When c-O2Zr is calculated with DFT-LDA, the mean electron effective mass is 0.73 electron masses. When cubic OSZr (P213, cubic) is calculated with DFT (PBE), the mean electron effective mass is 0.98 electron masses.